Simulation summary

SrCaCr2Bi4 (P4mm) was studied in SevenNet-0 (machine-learned potential) (remark: not the ground state), where its lowest zone-centre optic mode frequency (negative when imaginary) equals 27.18 cm^-1.
Within DFT-PBE, ScSnInC₂ (P4̄m2) is found to have a lowest zone-centre optic mode frequency (negative when imaginary) of -39.30 cm^-1.
W2PtNi (Pmmm) (+1% biaxial strain in the (001) plane) was studied in PET-OMat-S (machine-learned potential), where its lowest zone-centre optic mode frequency (negative when imaginary) equals 68.89 cm^-1.
Within MACE-MPA-0 (machine-learned potential), Fe2MnNi (P4/mmm) is found to have a lowest zone-centre optic mode frequency (negative when imaginary) of 58.62 cm^-1.
α-quartz SiO2 (P3221) (+2% biaxial strain in the (0001) plane, other dimensions held) was studied in DFT-PBE, where its lowest zone-centre optic mode frequency (negative when imaginary) equals 77.80 cm^-1 and its one-third of the trace of the high-frequency dielectric tensor equals 2.369. In experiments on unstrained SiO2 (α-quartz, P3121), the electronic permittivity is 2.4.
MgHgO₂ (P3m1) was studied in DFT-PBE, where its lowest zone-centre optic mode frequency (negative when imaginary) equals 46.17 cm^-1.
Within PET-MAD-S 1.6 (machine-learned potential), InGa3Al2Sb6 (Cm) is found to have a lowest zone-centre optic mode frequency (negative when imaginary) of 36.03 cm^-1.
La₂IrCuSb₄ (P4̄m2) was studied in PET-OMat-S (machine-learned potential), where its lowest zone-centre optic mode frequency (negative when imaginary) equals -31.45 cm^-1.
Within PET-OMat-S (machine-learned potential), Hf₂Au (I4/mmm) is found to have a lowest zone-centre optic mode frequency (negative when imaginary) of 71.03 cm^-1.
Within PET-OMat-S (machine-learned potential), delafossite LuAgO₂ (under uniaxial strain of +1.5% in the [112̄0] direction, other dimensions fixed) is found to have a lowest zone-centre optic mode frequency (negative when imaginary) of 74.84 cm^-1.
Within PET-OMAD-S (machine-learned potential), La₃Ge₂N₃O₄ (I4̄m2) is found to have a lowest zone-centre optic mode frequency (negative when imaginary) of 66.96 cm^-1.
MgAl (R3̄m) was studied in PET-MAD-S 1.6 (machine-learned potential), where its lowest zone-centre optic mode frequency (negative when imaginary) equals 158.3 cm^-1.